wurtzite GaN (space group P63mc), Sc on Ga's site next to a vacancy of Ga, charge -1, spin 1, about Cs symmetry, nucleus: Ga with 4 N at 1.85 to 1.98 Å, 3.31 Å from the atom with the most spin, mean of 2 alike
functional: r2SCAN on HSE06 geometries
remark: the isotropic part lacks core polarization; in a test radical the isotropic part was over 25% off the all-electron value
isotropic hyperfine parameter a(⁶⁹Ga): -9.19 MHz
⁶⁹Ga anisotropic hyperfine parameter b (A∥ = a + 2b): -0.28 MHz

beta-Ga2O3 (space group C2/m), Sr on Ga's site, charge 0, spin 1/2, on the Ga site with 6 O at a mean 2.00 Å, about C1 symmetry, nucleus: Ga with 4 O at 1.81 to 1.90 Å, 1.9 Å from the atom with the most spin
functional: r2SCAN on HSE06 geometries
remark: a lower, rearranged state exists; the isotropic part lacks core polarization; in a test radical the isotropic part was over 25% off the all-electron value
isotropic hyperfine parameter a(⁶⁹Ga): -63.5 MHz
⁶⁹Ga anisotropic hyperfine parameter b (A∥ = a + 2b): 1.16 MHz

gallium monoarsenide (GaAs), (V_{Ga}–Si_{Ga}) defect complex, charge -1, spin 1/2, about C1 symmetry, nucleus: Ga with 4 As at 2.45 to 2.48 Å, 2.45 Å from the atom with the most spin
functional: r2SCAN on HSE06 geometries
remark: the isotropic part lacks core polarization; in a test radical the isotropic part was over 25% off the all-electron value
isotropic hyperfine parameter a(⁶⁹Ga): -28.3 MHz
⁶⁹Ga anisotropic hyperfine parameter b (A∥ = a + 2b): 4.06 MHz

gallium monophosphide (GaP), Cu_{Ga}, charge 0, spin 1, about C3v symmetry, nucleus: Ga with 4 P at 2.36 to 2.38 Å, 3.81 Å from the atom with the most spin, mean of 6 alike
functional: HSE06 hybrid DFT
remark: sensitive to the k-mesh; the isotropic part lacks core polarization
isotropic hyperfine parameter a(⁶⁹Ga): -13.1 MHz
⁶⁹Ga anisotropic hyperfine parameter b (A∥ = a + 2b): 3.12 MHz